According to PBEsol+D3, a neutral O vacancy (3-fold site) in InAsO4 (space group Cmcm) (36-atom cell, from the pure elements) (remark: doubtful: it includes the strain energy of another functional's geometry) has an E_form of 2.75 eV.
At the vdW-DF3-opt2 level, Cu substituting for Zn in Ag2ZnSnTe4 (space group I-42m) (1 in 4) shows a theoretical occupied-unoccupied gap of 0.000 eV.
At the DFT (r2SCAN) level, substitutional P on the As site in Pb2AsI (space group R3m) (1 in 7) shows an energy of substitution of 0.20 eV.
At the HSE12s level, the (010) face of Mg6S5Se (space group C2/m) (5.5 Å film) (remark: doubtful: it includes the strain energy of another functional's geometry) shows a specific surface energy of 1.18 J/m^2.
According to hybrid DFT (HSE06), Sb substituting for Sn in SrMg2SnSi (space group I4mm) (1 in 5) has an energy of substitution of -0.40 eV.
According to hybrid DFT (HSE06), the (100) face of Sc5GeTe5 (space group C2/m) (12.1 Å film) has an average DOS within approximately ±0.2 eV of the Fermi level of 0.295 states/eV per atom.
According to hybrid DFT (HSE06), substitutional C on the O site in Ba2LaRuO6 (space group R-3) (1 in 18) (remark: not the ground state) has a theoretical largest gap near EF of 2.065 eV, a theoretical occupied-unoccupied gap of 2.065 eV, a net spin magnetic moment per cell of 7 μB and a largest local spin magnetic moment μ_spin of 1.882 μB.
According to SevenNet-l3i5 (machine-learned potential), a neutral Cu interstitial in Cu2InGaO4 (space group P-3m1) (32-atom cell, from the pure elements) has an E_form of 2.07 eV.
At the rVV10 level, a sheet of In2Te3 (space group P1) (3 layers) (remark: doubtful) shows an electron affinity (EA) of 5.32 eV.
According to rMS-RPBEl, the (11-20) face of Y2PdAs2 (space group P63mc) (6.4 Å film) (remark: doubtful: it includes the strain energy of another functional's geometry) has a specific surface energy of 1.25 J/m^2.
According to AM05, the (11-20) surface of MgCdSTe (space group R3m) (4.3 Å film) has an electron affinity (EA) of 2.92 eV.
At the r2SCAN+rVV10 level, the (100) surface of Ba2CrO3F (space group P4/nmm) (5.9 Å film) shows a largest local spin magnetic moment μ_spin of 2.450 μB.
At the r2SCAN+SOC level, the (001) face of Ta5Mo2 (space group C2/m) (7.2 Å film) (remark: doubtful: it includes the strain energy of another functional's geometry) shows a specific surface energy of 3.22 J/m^2.
According to SevenNet-l3i5 (machine-learned potential), Si substituting for Ga in FeNiGa2 (space group P4/mmm) (1 in 16) has an energy of substitution of -0.40 eV.
According to DFT (PBEsol), substitutional Lu on the Y site in YNi2Zn3 (space group P6/mmm) (1 in 6) has an average DOS within approximately ±0.4 eV of the Fermi level of 0.591 states/eV per atom.
According to PET-OMat-S (machine-learned potential), Mg3CuAl3Ge2 (space group P-62m) (remark: without LO-TO splitting) has a highest optical phonon frequency at Γ of 316 cm^-1.
According to vdW-DF-C09, a film, in (100) orientation, of CaY2Zn2 (about 12 Å thick (on the ordered crystal's own axes)) has a work function φ of 2.56 eV.
At the DFT (r2SCAN) level, Co21B6Ge2 (space group Fm-3m) shows an average DOS within approximately ±0.4 eV of the Fermi level of 0.868 states/eV per atom, a spin polarization near EF of -55.65 % and a largest local spin magnetic moment μ_spin of 1.960 μB.
According to HISS, a film, in (110) orientation, of Ta8Zn (about 14 Å thick, with Ti for the outermost Ta) has a theoretical bandgap energy of 0.00 eV.
At the DFT (LDA) level, substitutional Cu on the Zn site in La2Rh3Zn (space group R-3m) (1 in 4) (remark: doubtful: it includes the strain energy of another functional's geometry) shows an energy of substitution of 0.60 eV.
According to DFT (r2SCAN), substitutional Zn on the Al site in AlB2N3 (space group P63mc) (12.5% Zn) (remark: doubtful) has a theoretical largest gap near EF of 3.954 eV.
At the hybrid DFT (HSE06) level, the (010) face of CsMgTlTe2 (space group C2/m) (4.7 Å film) shows a theoretical bandgap energy of 2.84 eV.
At the DFT (r2SCAN) level, the neutral H interstitial in Cr3As (space group Pm-3n) (32-atom cell) shows an average DOS within approximately ±0.4 eV of the Fermi level of 0.822 states/eV per atom.
At the DFT (PBEsol) level, Cu2Au7 (space group P-31m) shows an average DOS within approximately ±0.4 eV of the Fermi level of 0.268 states/eV per atom.